DFT results

## Mo5Ni (Cmmm, orthorhombic), P = 7.5 GPa
LAK results
electronic DOS in a window of about ±0.2 eV centered on the Fermi energy: 0.846 states/eV per atom

## GaAlO3 (R3m)
MACE-MPA-0 (machine-learned potential) results
lowest zone-centre optic mode frequency (negative when imaginary): 165.1 cm⁻¹